PBEsol gives SbB3N4 (Amm2) an electronic DOS in a window of about ±0.2 eV centered on the Fermi energy of 0.120 states/eV per atom.